First-principles data

MAX-phase CGaTa₂, -1.2% uniaxial strain along [1-100] / MACE-MPA-0 (machine-learned potential) / wavenumber of the lowest-lying optical phonon at the Brillouin zone centre (negative if imaginary): 59.31 cm^-1